First-principles data

Compound & System & Functional & Remark & Result \\
\hline
otherwise H-covered Si(110) & band of the rock of SiH3 bonded to Ge (2 modes per cell) at the reacting site before the step SiH3* → SiH* + H2(g) (at two bonded surface atoms (Ge-SiH3 and Ge-H)), 1.3 nm² cell & rev-vdW-DF2 & not checked against measurements & IR band intensity per simulation cell (electric field along the surface normal) 1.8 km/mol \\
a-SiO$_{2}$ surface at a coverage of 4.1 OH/nm² & band of the antisymmetric C-H stretch of CH2 bonded to C and Si (mixed with the antisymmetric C-H stretch of CH2 bonded to two C; one mode per cell) at the reacting site after the step O-H* + Si(nPr)(OMe)3 → O-Si(nPr)(OMe)2* + MeOH, cell area 1.5 nm² & rev-vdW-DF2 & not checked against measurements; one small patch, and a learned potential made the glass; the product may have lower forms & IR band intensity per simulation cell (electric field along the surface normal) 0.2 km/mol \\
(0001)-oriented β-Si$_{3}$N$_{4}$ with 6.0 NH$_{2}$ and 6.0 NH surface species per nm² & band of the scissor of NH2 bonded to Si (2 modes per cell) at the reacting site before the step N-H* + SiMe3Cl → N-SiMe2Cl* + CH4, cell area 1.5 nm² & r²SCAN+rVV10 & not checked against measurements & IR band intensity per simulation cell (electric field along the surface normal) 60 km/mol \\
hydroxylated (-111)-oriented monoclinic HfO$_{2}$ surface with 2.3 × 10¹⁴ terminal and 2.3 × 10¹⁴ bridging OH per cm² & band of the skeletal bend at Hf bonded to F and six O (mixed with the skeletal bend at W bonded to five F and two O; Hf-O stretch of OH bonded to two Hf; the 3rd highest in wavenumber of 4 such; 2 modes per cell) at the reacting site after the step O-H* + WF6 → O-WF5* + HF, cell area 1.3 nm² & PBEsol & not checked against measurements; the product may have lower forms; less sure, as it couples to atoms that were held; rough, from few k-points & infrared band strength per cell, summed over the two in-plane axes 180 km/mol \\